First-principles data

Compound	Symmetry	System	Theory	Remark	Result
InGaZnO$_4$ in the amorphous phase	-	O atom (bonded to 2 Ga and 2 Zn; 3.50 Å from the defect) at an O vacancy (charge +2; the missing O was bonded to 1 In, 2 Ga and 1 Zn; nearest metals Ga at 2.2 Å, Ga at 2.2 Å, In at 2.3 Å, Zn at 2.7 Å and In at 3.3 Å)	HSE06 on r²SCAN geometries	such values missed their lab check; a learned potential made the glass	quadrupole coupling C_Q of ¹⁷O 3.60 MHz
gaseous Al(SiH3)	-	name: (silyl)aluminium	binary-encounter-Bethe (BEB) theory on Hartree-Fock orbitals with an ωB97M-V threshold	not checked against measurements	peak total electron-impact ionization cross section 9.29 Å²; electron energy at the peak of the ionization cross section 48 eV
4H-SiC	P6$_3$mc, No. 186	iron substituting for silicon ($\mathrm{Fe_{Si}}$), on the 2b site with 4 C neighbours at a mean 1.89 Å	DD-RSH-CAM	this method missed its lab check on levels	zero phonon line (electron capture at charge 0) 2.45 eV; relaxation energy (electron capture at charge 0) 0.25 eV; mean phonon energy (electron capture at charge 0) 86 meV; lower bound on the Huang Rhys factor (electron capture at charge 0) 3.0; classical barrier to nonradiative capture (electron capture at charge 0) 4.78 eV; emission peak if radiative (electron capture at charge 0) 2.20 eV
oxygen vacancy in amorphous In–Ga–Zn–O (In:Ga:Zn = 4:1:1)	-	174-atom sample no. 6	hybrid DFT (HSE06)	a learned potential made the glass; not checked against measurements; the RPA puts such levels lower in energy	transition level below conduction band (+2/0, between each charge's most stable site) -0.38 eV
Cl/Cu(100) with 7.9 Cl atoms nm⁻² adsorbed on the originally clean surface	-	reaction HCl(g) → Cl(surface) + 1/2 H2(g), 1.01 nm² cell	rev-vdW-DF2//r²SCAN+rVV10	r2SCAN+rVV10 missed its lab check	mean reaction energy (from zero up to this coverage) -1.18 eV
ligand redistribution ZrCl$_4$(g) + SiH$_2$Cl$_2$(g) → ZrHCl$_3$(g) + SiHCl$_3$(g)	-	-	transition-state theory with Eckart tunneling on PBE0-D3(BJ)//ωB97X-D3(BJ)	not checked against measurements; a lower saddle may exist	log10 of the rate constant in cm³ molecule⁻¹ s⁻¹ (100 °C, high-pressure limit) -27.8; log10 of the rate constant in cm³ molecule⁻¹ s⁻¹ (200 °C, high-pressure limit) -25.1; log10 of the rate constant in cm³ molecule⁻¹ s⁻¹ (300 °C, high-pressure limit) -23.3; log10 of the rate constant in cm³ molecule⁻¹ s⁻¹ (400 °C, high-pressure limit) -21.9
monoclinic HfO$_2$	P2$_1$/c, No. 14	ruthenium in an interstitial position ($\mathrm{Ru_{i}}$), charge +1, spin 1/2, about Ci symmetry, nucleus: O with 1 Ru at 2.06 Å and 3 Hf at 2.10 to 2.20 Å, 2.06 Å from the atom with the most spin, mean of 2 alike	r²SCAN on HSE06 geometries	in a test radical the isotropic part was over 25% off the all-electron value	isotropic ¹⁷O hyperfine coupling a -3.36 MHz; axial ¹⁷O hyperfine coupling b (A∥ = a + 2b) -3.00 MHz
sapphire (Al$_2$O$_3$)	-	barium substituting for aluminum ($\mathrm{Ba_{Al}}$), charge -1, Ba relaxed off the site, no free-carrier scattering, 1e20 defects/cm³	HSE06 (partly with r²SCAN force constants) + T-matrix and Boltzmann transport	the same calculation in r2SCAN missed its lab check on dopants that give free carriers; the defect's scattering is probably a little low	mean phonon-defect scattering rate (2 THz) 3.1 ns⁻¹; mean phonon-defect scattering rate (3 THz) 37 ns⁻¹; mean phonon-defect scattering rate (4 THz) 400 ns⁻¹; mean phonon-defect scattering rate (6 THz) 170 ns⁻¹; mean phonon-defect scattering rate (8 THz) 190 ns⁻¹; mean phonon-defect scattering rate (12 THz) 270 ns⁻¹
Ge3≡Ge• center with its central Ge replaced by N near the interface between Al$_2$O$_3$ and Ge(001)	-	0.5 Å into the Ge from interface 2, the lower (001) face of Ge against Al2O3	DFT (r2SCAN)	one site in one model; one charge is only metastable; the same calculation in HSE06 missed its lab check	transition level above valence band of Ge (0/-1) 0.29 eV
methylated silica glass (SiCOH) with three Si atoms for every two methyl groups (simulation cell Si$_{27}$C$_{18}$O$_{45}$H$_{54}$)	-	reaction Si-O + H2 → Si-H + H-O of one molecule with one Si-O bond, at one 1.63 Å bond picked for a low transition state, with the attacked Si bonded to 3 O and 1 C, and the leaving O to 2 Si at an angle of 134° to the bond	PBE0-D3(BJ) on r²SCAN+rVV10 geometries	barely checked against measurements; the glass is a bond-switching model; probably about 0.2 eV too low, to judge by coupled cluster on molecules	transition-state energy (relative to the free gas and the empty glass) 2.36 eV; activation barrier (from the molecule's lowest state beside the bond) 2.33 eV
solid Sr(C5Me5)2(thf)2	-	molecular crystal, space group C2/c, 4 formula units per primitive cell	rev-vdW-DF2	-	density 1.266 g/cm³; lattice constant along the unique axis 20.285 Å
clean (110) facet of W	-	MoCl5 adsorbed on a full inhibitor layer of bis(dimethylamino)dimethylsilane (bound by SiMe2(NMe2)2 → SiC4H12N* + C2H6N*; 1.3 per nm²), less one molecule per cell,, 1.48 nm² cell	r²SCAN+rVV10	-	shortest distance from the molecule's Cl to the surface's W 2.53 Å; shortest distance from the molecule's Mo to the surface's W 2.61 Å; height of the precursor's Mo above the undisturbed layer's top heavy atom -1.4 Å; net Bader charge of the adsorbed molecule -2.07 e
gas-phase silylation RuCp2 + SiH4 → Ru(SiH3)Cp + CpH	-	-	transition-state theory with Eckart tunneling on r²SCAN-D4//ωB97X-D3(BJ)	not checked against measurements; in ωB97M-V at 300 °C it's limited by the products' separation, so only an upper bound	log10 of the rate constant in cm³ molecule⁻¹ s⁻¹ (100 °C, high-pressure limit) -50.8; log10 of the rate constant in cm³ molecule⁻¹ s⁻¹ (200 °C, high-pressure limit) -41.2; log10 of the rate constant in cm³ molecule⁻¹ s⁻¹ (300 °C, high-pressure limit) -34.9; log10 of the rate constant in cm³ molecule⁻¹ s⁻¹ (400 °C, high-pressure limit) -30.5
amorphous indium-gallium oxide (1:1 In:Ga)	-	O atom (neighbours Ga at 1.87 Å (which has 4 O), Ga at 1.94 Å (5 O), In at 2.23 Å (7 O), In at 2.29 Å (6 O)), defect-free, quenched sample 4	LAK ΔSCF on r²SCAN geometries	not checked against measurements; a learned potential made the glass	core-level O 1s binding-energy shift (relative to its element's mean in the defect-free film) 1.02 eV
solid Ga(PMe3)H3	-	molecular crystal, space group P21/m, 2 formula units per primitive cell	PBE0-D4//rev-vdW-DF2	the same calculation in rev-vdW-DF2 missed its lab check on differences between like compounds; melting and decomposition are ignored; this method overstates metal-organics' vapor pressures, on average over tenfold	log10 of the vapor pressure in Pa (-25 °C) -2.1; log10 of the vapor pressure in Pa (25 °C) 0.8; log10 of the vapor pressure in Pa (75 °C) 2.9; sublimation temperature at a vapor pressure of 1 Torr 328 K
uncovered (110) face of molybdenum	-	Sn atom (bonded to 4 Mo of the surface) of reacted SnCl4 (split into Sn (on Mo) and 4 × Cl (on Mo)), coverage 0.89 per nm²	r²SCAN on r²SCAN+rVV10 geometries	other products may be lower	Bader charge of Sn (ground state) 0.00 e; Bader charge of Sn (with the core hole, counting its charge) -0.27 e; adsorbate's gain of Bader electrons with the core hole (which overstates the charge transfer) 1.25
selenium ad-atom on a single freestanding sheet of 2H-phase WSe$_2$	-	-	r²SCAN+rVV10+SOC	such values missed their lab check	transition level above valence band (0/-1) 1.71 eV; transition level below conduction band (0/-1) -0.29 eV; transition level relative to the vacuum level (0/-1) -3.38 eV
isolated neutral Li–Se atom pair	-	lowest electronic state found, head-on collision, by centre-of-mass energy	scalar-relativistic CCSD(T)	not checked against measurements	distance of closest approach (at 1000 eV) 0.2793 Å; distance of closest approach (at 3000 eV) 0.1656 Å
In$_2$O$_3$ in the amorphous phase	-	O atom (bonded to 3 In; 2.87 Å from the defect) at interstitial H (charge +1; as a hydroxyl; nearest metals In at 2.6 Å, In at 2.7 Å, In at 2.8 Å, In at 2.9 Å and In at 3.1 Å)	DFT (r2SCAN)	such values missed their lab check; a learned potential made the glass	quadrupole coupling C_Q of ¹⁷O 4.87 MHz; field-gradient asymmetry η 0.44
breaking of the germanium-germanium bond in Ge(OH)$_3$-GeH$_3$ (a molecular model of germanium) by the HF$_2$⁻ ion in water	-	3 further explicit waters, etchant at 1 mol/L, an alternative to the lowest path found, associative path	PBE0-D3(BJ)/SMD//B3LYP-D4	this method missed its lab check; ωB97M-V's barriers for Ge and SiGe are far above those from measured etch rates	Gibbs energy barrier at 25 °C (largest rise from the reactants or any minimum reached first) 138.9 kJ/mol
amorphous SiO2 with 4.1 OH per nm²	-	band of the bend of OH bonded to Si (mixed with the Si-O stretch of OH bonded to Si; motion of the slab's own bonds; the higher in wavenumber of 2 such; one mode per cell) at the reacting site before the step O-H* + SiHCl3 → O-SiHCl2* + HCl, 1.5 nm² cell	DFT (PBEsol)	not checked against measurements; one small patch, and a learned potential made the glass; less sure, as it couples to atoms that were held; rough, from few k-points	infrared intensity (per cell, summed over both in-plane directions) 280 km/mol
Y$_4$Co$_3$Ga$_{16}$	P4/mmm, No. 123	r2SCAN structure	r²SCAN+SOC + Boltzmann transport with a constant mean free path	the same calculation in r2SCAN missed its lab check; so anisotropic that a polycrystal's value can lie far from the mean	ordinary weak-field Hall coefficient at 295 K (negative if electron-like) (field along a) -17.4 ×10⁻¹⁰ m³/C; ordinary weak-field Hall coefficient at 295 K (negative if electron-like) (field along c) 0.707 ×10⁻¹⁰ m³/C; ordinary weak-field Hall coefficient at 295 K (negative if electron-like) (averaged over directions) -11.3 ×10⁻¹⁰ m³/C
gaseous W(CO)4(OH2)⁺	-	doublet, cation of: aquatetracarbonyltungsten	ωB97X-D3(BJ)	-	largest C-W-O angle 137 degrees
HfIrGe	Pnma	r2SCAN structure, axes b < a < c	DFT (r2SCAN)	-	product ρλ of resistivity and mean free path (constant mean free path, along a) 23.0 ×10⁻¹⁶ Ω m²; product ρλ of resistivity and mean free path (constant mean free path, along b) 20.2 ×10⁻¹⁶ Ω m²; product ρλ of resistivity and mean free path (constant mean free path, along c) 15.0 ×10⁻¹⁶ Ω m²; product ρλ of resistivity and mean free path (constant mean free path, from the conductivity's mean over directions) 18.8 ×10⁻¹⁶ Ω m²